Calculated properties

cadmium chloride in #166, 2D sheet, 2 ML | r2SCAN+D3(BJ) | cleavage energy Ecl 0.20 J m-2
InScCdO4 in R3m, Cl substituting for O (next to 3 Sc), 1 in 16 | LAK | total spin magnetic moment of the cell 0.906 μB | largest local magnetic moment (spin contribution) 0.165 μB
palladium silicide in #139, neutral interstitial silicon (Siᵢ), (001) biaxial strain ε = +1.5%, 24-atom cell, Si-rich limit | PET-OMat-S (machine-learned potential) | defect formation enthalpy ΔHf 1.42 eV
hafnium titanate in #11, neutral hafnium vacancy (V_Hf), supercell size: 24 atoms | PBEsol | mean outward relaxation of the nearest neighbours around the defect -0.119 angstrom | greatest distance moved by any host atom 0.949 angstrom
NaLiPd₆ in #12, subjected to +2% equibiaxial strain parallel to (001), a {101} plane of the underlying tetragonal lattice | rSCAN | D(E) averaged from about 0.4 eV below to about 0.4 eV above EF 0.950 states/eV per atom
WSnTeSe₃ in #12 | PBEsol | formation energy from the elements -0.23 eV atom⁻¹
β-BiI in C2/m, S substituting for I (site 2 of 2), 1 in 12 | r2SCAN+D3(BJ)-ATM (remark: doubtful: it includes the strain energy of another functional's geometry) | substitutional energy 0.95 eV
Mo3CrCN3 in P3m1, O substituting for C, 1 in 4 | LDA | D(E) averaged from about 0.4 eV below to about 0.4 eV above EF 0.506 states/eV per atom
Hf₂GaSb₃ in #115, neutral antimony vacancy (V_Sb) (8-fold site), pure-element reservoirs, 24-atom supercell | r2SCAN | defect formation enthalpy ΔHf 2.30 eV
Be6ZnCdO8 in Imm2 | MACE-MPA-0+D3(BJ) (machine-learned potential) | bulk modulus B 149 GPa
YSc3In2P6 in C2/m | LDA | D(E) averaged from about 0.4 eV below to about 0.4 eV above EF 0.226 states/eV per atom
titanium disilicide in #15, aluminum at the silicon position (Al_Si) (12-fold site), 1 out of 20 | PBE (remark: doubtful: it includes the strain energy of another functional's geometry) | substitutional energy 0.09 eV
TaS2 in R-3m, sheet, 5 layers | PBE+D3(BJ) | DOS(EF) 0.484 states/eV per atom
TaWMoS6 in Cm, sheet, 1 layer | LDA | D(E) averaged from about 0.2 eV below to about 0.2 eV above EF 0.312 states/eV per atom
(001)-oriented tantalum(V) nitride surface in #63, 15.4-Å-thick slab | PBEsol | electron affinity (EA) 3.59 eV
PdNiGe in #31 | PBE (remark: doubtful: it includes the strain energy of another functional's geometry) | formation energy from the elements -0.34 eV atom⁻¹